Simulation summary

At the DD-RSH-CAM level, Li on C's site in Si2CN4 in Aea2 (remark: this charge state isn't settled) shows a r_min(Li–N), charge state q = -1 of 1.79 Å, a lithium displacement from the lattice site in the -1 charge state of 1.22 Å, a r_min(Li–N), charge state q = -2 of 1.80 Å, a lithium displacement from the lattice site in the -2 charge state of 0.99 Å, a r_min(Li–N), charge state q = -3 of 1.88 Å and a lithium displacement from the lattice site in the -3 charge state of 0.87 Å.
According to DD-PBE0 on HSE06 geometries, a defect pair of a substitutional Hf impurity at the Si site and interstitial O in beta-Si3N4 (charge -1, spin 1/2, about C1 symmetry, nucleus: Si with 4 N at 1.70 to 1.74 Å, 2.98 Å from the atom with the most spin) (remark: this charge is never the stable one; the isotropic part lacks core polarization) has an isotropic HFCC of ²⁹Si of 16.4 MHz and an A_dip(²⁹Si) (A∥ = A_iso + 2A_dip) of -0.91 MHz.
According to collision-limit rate theory on r2SCAN-D4//ωB97X-D3(BJ), the protolytic elimination of HI from HfH3I + H2 to form HfH4 in the gas phase (remark: the same calculation in ωB97M-V missed its lab check on rates; no saddle was found, and the real rate may be far lower) has a log10 of an upper limit on the rate constant (cm³ molecule⁻¹ s⁻¹) at 100 °C in the high-pressure limit of -36.9, a log10 of an upper limit on the rate constant (cm³ molecule⁻¹ s⁻¹) at 200 °C in the high-pressure limit of -31.0, a log10 of an upper limit on the rate constant (cm³ molecule⁻¹ s⁻¹) at 300 °C in the high-pressure limit of -27.2 and a log10 of an upper limit on the rate constant (cm³ molecule⁻¹ s⁻¹) at 400 °C in the high-pressure limit of -24.5.
At the HSE06-D3(BJ)//r2SCAN+rVV10 with a ωB97M-V cluster correction level, the etch step (*Si)GeCl3 + *Ge-Cl → *Si + *Ge + GeCl4(g) (GeCl4 leaving, with a neighbour's Cl; once the site has reacted with 2 Cl2) on Cl-terminated Si0.5Ge0.5(100)-(2×1) with one Cl per dimer atom (at the Ge that starts bonded to Cl at 2.18, Cl at 2.18, Cl at 2.19, Cl at 2.78 and Si at 2.53 Å, whose 2.53 Å bond breaks, 1.22 nm² cell) (remark: r2SCAN+rVV10 missed its lab check on barriers; a higher saddle may lie on the way; includes the strain of a crowded layer; one random arrangement of the alloy; the saddle covers only a later part of the step) shows an overall energy barrier (largest increase from any state to a subsequent one, including desorption) of 0.31 eV.
According to DD-PBE0 on HSE06 geometries, a defect pair of a substitutional Sr impurity at the La site and a substitutional Y impurity at the La site in hexagonal La2O3 in P-3m1 (0 charge state, S = 1/2, symmetry close to C1) (remark: a lower, rearranged state exists) has a summed spin population Σρ(La) of 0.00 electrons, a summed spin population Σρ(O) of 1.02 electrons, a summed spin population Σρ(Sr) of -0.01 electrons and a summed spin population Σρ(Y) of -0.01 electrons.
According to r2SCAN meta-GGA, InN (P63mc) with S on 2.78% of the N sites (8.9×10²⁰ cm⁻³) (periodic array of neutral dopants, at the undoped r2SCAN lattice, no spin-orbit coupling) (remark: the same calculation in HSE06 missed its lab check) has an absorption-edge blueshift for the pristine host with as many added electrons and a uniform compensating background of 1.728 eV, a conductivity effective mass of the undoped host with an equal electron concentration in jellium of 0.427 m0 and a Drude plasma frequency of the pristine host with the same electron concentration and a uniform compensating background of 1.70 eV.
According to binary-encounter-Bethe (BEB) theory on G0W0 levels//ωB97X-D3(BJ), gaseous GaMePh (name: methyl(phenyl)gallium) (remark: not checked against measurements) has an electron-impact total ionization cross section (TICS) at 50 eV of 20.2 Å², an electron-impact total ionization cross section (TICS) at 70 eV of 21.1 Å², an electron-impact total ionization cross section (TICS) at 100 eV of 20.3 Å², an electron-impact total ionization cross section (TICS) at 200 eV of 16.1 Å², an electron-impact total ionization cross section (TICS) at 500 eV of 9.57 Å² and an electron-impact total ionization cross section (TICS) at 1000 eV of 5.88 Å².
According to RPBE//r2SCAN+rVV10, the reaction O-AlMe(OiPr)* + H2O → O-Al(OH)(OiPr)* + CH4 (co-reactant's ligand exchange; following O-H* + AlMe2(OiPr) → O-AlMe(OiPr)* + CH4; the grafted Al is bonded to two O and one OH of the surface) on hydroxylated monoclinic ZrO2(001), with 7.5 bridging OH per nm² (1.07 nm² cell) (remark: r2SCAN+rVV10 missed its lab check on barriers) has an E(TS) − E(adsorbed reactants) of 0.87 eV, a transition-state energy relative to the separated reactants of 0.61 eV and a reverse activation barrier Ea,r with respect to the adsorbed products of 1.27 eV.
According to ωB97M-V//ωB97X-D3(BJ), gaseous MoCl5(NiPr2) (name: pentachloro(diisopropylamido)molybdenum) has a Mo(4d) character of the attached electron's orbital at the anion's equilibrium geometry of 65 %, a Cl(3p) character of the attached electron's orbital at the anion's equilibrium geometry of 29 % and a r_rms of the extra electron's orbital in the relaxed anion of 1.7 Å.
At the r2SCAN ΔSCF on r2SCAN+rVV10 geometries level, an N atom (bonded to 2 C and Hf; one of 4 alike) of intact adsorbed Hf(NEtMe)4 on Si(100)(2×1) with 0.5 ML OH and 0.5 ML H paired on each dimer, with OH confined to one side of the row (adsorption density 0.42 nm⁻²) (remark: not checked against measurements; the surface is metastable, as it has a lower form; at best metastable, as a reacted form is lower) shows a binding-energy offset of the N 1s photoemission line from that of N bonded to one Hf and 2 C in Hf(NMeEt)4 gas of -0.42 eV, an initial-state component of the N 1s XPS chemical shift relative to nitrogen bonded to 2 C and Hf in gaseous tetrakis(ethylmethylamido)hafnium of 0.40 eV and a screening contribution to the N 1s binding energy shift with respect to N bound to 2 C and Hf in gaseous TEMAH of -0.82 eV.
According to HSE06-D3(BJ) on r2SCAN+rVV10 geometries, a parallel bilayer of H-WTe2 on SnS2 in AbC BcB stacking (stacking order: bottom → top, anions: uppercase, in-plane lattices: strained to match) (remark: not checked against measurements; sensitive to the layer spacing, which this method didn't relax) has an energy relative to AbC AbA stacking of -18.47 meV per unit cell.
At the HSE06-D3(BJ)//r2SCAN+rVV10 level, the ligand transfer F* + BCl3 → Cl* + BFCl2, which hands Cl to a top La atom (originally bonded to 9 F; already with 1 Cl in place of as many F) on (0001) surface of LaF3 (cell area 1.33 nm²) (remark: not checked against measurements; other bonds change too) shows a reaction energy from the separated reactants to the separated products of -0.83 eV, a ΔE_rxn (separated reactants → adsorbed products, before desorption) of -1.26 eV and a product desorption energy of 0.43 eV.
According to r2SCAN+rVV10, a parallel MoSi2N4 bilayer with the top layer displaced halfway from AbBcBbA BcCaCcB to AbBcBbA CaAbAaC registry (compressed along the stacking direction at 1 GPa, stacking written bottom first, anions in caps) (remark: not checked against measurements) has an energy (enthalpy) relative to AbBcBbA BcCaCcB stacking of 16.02 meV per unit cell and an interlayer spacing d (between the facing atomic planes) of 2.988 Å.
According to HSE06 on r2SCAN geometries, an O atom (bonded to 4 In; 2.93 Å from the defect) at an O vacancy holding one H (charge +1; as H on metal; the missing O was bonded to 3 In; nearest metals In at 2.1 Å, In at 2.3 Å, In at 2.4 Å, Zn at 3.1 Å and In at 3.8 Å) in amorphous In-Zn oxide (In:Zn = 5:1) (remark: such values missed their lab check; a learned potential made the glass) has a C_Q (e²qQ/h) of ¹⁷O of 3.51 MHz.
At the r2SCAN+rVV10 level, a surface Ta atom (bonded to 10 Ta, and to 2 C and Mo of the adsorbate; level with the adsorbate-free surface's top heavy atom; one of 2 alike) beside intact adsorbed Mo(CO)6 on Ta(110) (clean surface) (adsorption density 0.81 nm⁻²) shows a lower end of the Ta–Ta bond-length range of 2.79 Å, a Ta-Ta bond length (max) of 3.55 Å, a substrate–adsorbate bond distance d(Ta–C) of 2.10 Å and a substrate–adsorbate bond distance d(Ta–Mo) of 2.76 Å.
At the HSE06//r2SCAN+rVV10 level, (2×1)-reconstructed Ge(100) with one Cl on every dimer atom after Cl→F exchange of 1.6 per nm² (cell area 1.28 nm²) (remark: r2SCAN+rVV10 missed its lab check on level shifts) shows a HOMO level of the slab's upper half relative to vacuum of -6.82 eV and a CBM of the slab's upper half vs. vacuum of -5.10 eV.
At the ωB97M-V/SMD//B3LYP-D4 level, the aqueous oxidation of the Si-H bond of Si(OH)3-H by H2O2 with F⁻ (3 further explicit waters, etchant at 1 mol/L, its parts already together, multistep oxidation) (remark: this method missed its lab check; probably too high, as this functional overestimates saddles with a long O-O bond) shows a G(TS2) − G(separated reactants) for H–O bond making, Si–H and O–O bond breaking and H transfer at 25 °C of 103.1 kJ mol⁻¹.
According to LAK on r2SCAN geometries, an O atom (bonded to 2 In and 1 Zn; 1.58 Å from the defect) at interstitial H (charge -1; as a hydroxyl; nearest metals In at 2.5 Å, In at 2.5 Å, In at 2.7 Å, Zn at 2.8 Å and In at 2.9 Å) in amorphous In-Zn oxide (In:Zn = 1:1) (remark: such values missed their lab check; a learned potential made the glass; it may ionize in a larger cell; metals trap two of the electrons, and in HSE06 such forms are almost never as stable as charge +1) has a C_Q (e²qQ/h) of ¹⁷O of 2.92 MHz.
At the HSE06 hybrid DFT level, a substitutional C impurity at the O site in MgO in Fm-3m (M_tot = 0 μ_B at q = +6, M_tot = 1 μ_B at q = +5) (remark: it has rearranged away from the named sites; one charge is never the lowest (negative U); an unsure charge correction; such values missed their lab check) shows an E(q = +6, Req of q = +5) − E(q = +6, Req of q = +6) of 2.24 eV, a Huang–Rhys factor in charge state +6, starting from the geometry of charge state +5 of 32, an effective mode energy in charge state +6, one-dimensional +6/+5 configuration coordinate of 66 meV, an E(q = +5, Req of q = +6) − E(q = +5, Req of q = +5) of 2.14 eV, a Huang–Rhys factor in charge state +5, starting from the geometry of charge state +6 of 28 and an effective mode energy in charge state +5, one-dimensional +6/+5 configuration coordinate of 72 meV.
According to transition-state theory on rev-vdW-DF2//r2SCAN+rVV10, the reaction GeH4(g) + H* → GeH3* + H2(g) (exchange with a surface group; the molecule's Ge atom gives one of its own H atoms to the leaving group, and takes the surface's) at a surface N atom on H-covered AlN(000-1) (H on three top atoms in four, 1.00 nm² cell) (remark: not checked against measurements; a lower path may exist) has a log_10 r for barrier crossing from the gas phase (r in s⁻¹ per unoccupied site, p = 1 Torr, T = 1100 °C) of -1.3, a log_10 r for barrier crossing from the gas phase (r in s⁻¹ per unoccupied site, p = 1 Torr, T = 1350 °C) of 0.0, a log_10 r for barrier crossing from the gas phase (r in s⁻¹ per unoccupied site, p = 1 Torr, T = 1600 °C) of 1.1, a lg(k/s⁻¹) from an intermediate at 1100 °C of 3.7, a lg(k/s⁻¹) from an intermediate at 1350 °C of 5.3 and a lg(k/s⁻¹) from an intermediate at 1600 °C of 6.4.
According to r2SCAN+rVV10, the etch step (*C)3CH + Br(g) → (*C)3C• + HBr(g) (Br• taking H) on diamond(111) with every top-layer C capped by a single H (cell area 0.88 nm²) (remark: this method missed its lab check on barriers; no saddle was found; semilocal DFT tends to lower or remove radicals' barriers; the gas has taken charge in one state, which semilocal DFT tends to put too low) has a forward activation barrier starting from the adsorbed reactant of 1.41 eV.
At the r2SCAN meta-GGA level, the (10-10) face of BN in P63mc (N atom 2.17 Å beneath the outermost atom of a 19.8 Å wurtzite slab, cleaved across a 1.47 Å interplanar gap to expose B and N on each face and relaxed with 1×1 periodicity) shows an outward displacement from the ideal bulk position of -0.01 Å, an in-plane displacement from the bulk position of 0.00 Å, a net Bader charge of -2.23 e and a closest N-B contact of 1.548 Å.
At the r2SCAN+rVV10//rev-vdW-DF2 level, an adlayer of atomic O on Al/Cu-terminated η2-CuAl(001) (axes b < c < a) (A = 1.23 nm²) (remark: not checked against measurements; the surface itself rearranges; at best metastable in rev-vdW-DF2; lies above a mixture of thinner and denser layers in rev-vdW-DF2) shows an average formation energy per adsorbate at a coverage of 6.5 nm⁻², relative to gas-phase O2 of -4.01 eV.
According to HSE06 on r2SCAN geometries, an In atom (bonded to 6 O; to 5 O without the defect; 2.84 Å from the defect) at interstitial H (charge -1; as a hydroxyl; nearest metals Ga at 2.3 Å, In at 2.5 Å, In at 2.5 Å, In at 2.8 Å and Ga at 3.1 Å) in In-Ga-O in the amorphous phase (In:Ga at. ratio 1:2) (remark: such values missed their lab check, which had only other elements; a learned potential made the glass; metals trap two of the electrons, and in HSE06 such forms are almost never as stable as charge +1; includes a lasting rearrangement of the glass) has a ¹¹⁵In C_Q of 73 MHz.
At the r2SCAN-D4/SMD//B3LYP-D4 level, the aqueous-phase hydrolysis of the Si-O linkage by water in the Si(OSiH3)(OH)2-OSiH3 cluster representing SiO2 (neat H₂O, associative path, 6 added explicit H₂O) (remark: this method missed its lab check; in ωB97M-V/SMD it lies below a neighboring minimum, so is no barrier from that side) shows a G(TS1) − G(separated reactants) for Si–O bond formation with H transfer at 25 °C of 58.4 kJ mol⁻¹ and a Gibbs free energy of TS3 (Si-O bond cleavage) relative to the separated reactants at 25 °C of 66.5 kJ mol⁻¹.
According to DD-PBE0 on HSE06 geometries, a defect pair of a substitutional Cl impurity at the O site and a substitutional Zr impurity at the Al site in α-Al2O3 in R-3c (charge 0, spin 1, about C1 symmetry, nucleus: Zr with 5 O at 2.11 to 2.31 Å and 1 Cl at 2.35 Å, part of the defect and with the most spin) (remark: hardly checked against measurements for such a metal; the ground state is unsure; much of the isotropic part may be the PAW potential's error; the isotropic part is numerically unsure by about 3 MHz; the orbital term is left out, and may be large; the isotropic part lacks core polarization) has a ⁹¹Zr isotropic hyperfine coupling constant of 127 MHz.
According to r2SCAN+rVV10, an N atom (bonded to 2 C and Hf, and to Si of the surface) of intact adsorbed Hf(NEtMe)4 on F-covered α-cristobalite SiO2(101) (F coverage = 4.9 nm⁻²) (adsorption density 0.61 nm⁻²) has a distance from N to its nearest bonded C neighbour of 1.48 Å, a max. N-C bond distance of 1.49 Å, a r(N-Hf) of 2.30 Å, an adsorbate–surface N–Si bond length of 1.87 Å and a z coordinate relative to the highest non-hydrogen atom of the slab without adsorbate of 0.6 Å.
According to LC-ωPBE-D3(BJ)/SMD//B3LYP-D4 with no outer waters and a literature proton hydration energy, the aqueous equilibrium [Ba(C5H7O2)(H2O)7]⁺ + H2O ⇌ [Ba(C5H7O2)(OH)(H2O)7] + H⁺ (ligand, in any protonation state: acetylacetonate) (remark: the same calculation in ωB97M-V/SMD missed its lab check; the method's mean absolute error on like measurements is 4.1 log units) has a negative base-10 logarithm of the acid dissociation constant at 25 °C of 18.4.
At the r2SCAN meta-GGA level, an O atom (bonded to 3 Ga; 3.49 Å from the defect) at interstitial H (charge -1; as H on metal; nearest metals Ga at 1.6 Å, Ga at 2.3 Å, Ga at 3.0 Å, Ga at 3.1 Å and Ga at 3.2 Å) in amorphous Ga2O3 (remark: not checked against measurements; a learned potential made the glass; usually not the lowest form at this charge; without the cell's charged background, about 0.2 eV higher per unit of positive charge; with the core hole its sign may differ) shows an initial-state O 1s binding energy relative to the average for oxygen in the defect-free film of -0.54 eV and a change in the atom's initial-state O 1s binding energy on introducing the defect of 0.17 eV.
According to rev-vdW-DF2, the band of the O-H stretch of OH bonded to Hf (one mode per cell) at the reacting site before the step O-H* + AlMe3 → O-AlMe2* + CH4 on hydroxylated (-111) face of monoclinic-phase HfO2 with singly coordinated OH at 2.3 nm⁻² and bridging OH at 2.3 nm⁻² (simulation cell of 1.3 nm²) (remark: not checked against measurements) has a per-cell infrared absorption intensity for light polarized normal to the surface of 12 km/mol.
According to RPBE, a 5-atom Pd cluster on bare TiC(100) (lowest form found, unreacted with the surface) (remark: the same calculation in r2SCAN+rVV10 missed its lab check; this method wrongly makes the bulk metal magnetic) has an energy per atom relative to the bulk metal of 0.26 eV.
At the transition-state theory on r2SCAN+rVV10 level, an isolated Hf atom on TiN(111) precovered with 1 ML of NH at the next-layer N positions (remark: this method missed its lab check on barriers; the adatom is metastable, as it's lower once it enters or rearranges the surface; it has partly or wholly broken a bond of the surface; an idealized termination) shows a site-to-site jump frequency per path along the easiest direction at 25 °C of 2.7e-14 s⁻¹, a site-to-site jump frequency per path along the easiest direction at 100 °C of 5.2e-09 s⁻¹, a site-to-site jump frequency per path along the easiest direction at 250 °C of 0.0054 s⁻¹ and a site-to-site jump frequency per path along the easiest direction at 400 °C of 12 s⁻¹.